First-principles data

A (0001) slab of digallium trisulfide (P-3m1, trigonal) was studied in band alignment in G0W0 (on r2SCAN's bands) (remark: about 1.6 eV more on a face of like energy), where its IP (G0W0) equals 6.35 eV and its electron affinity χ of the lowest-energy surface from G_0W_0 equals 3.49 eV.